We ran r2SCAN on S in hcp Ru at the symmetric tilt grain boundary with boundary plane (202̄1) and rotation axis [12̄10] (one solute atom per 0.72 nm²) (remark: this method missed its lab check) and found that its segregation energy from a substitutional site in bulk Ru (negative if bound) (most stable site) is -1.59 eV.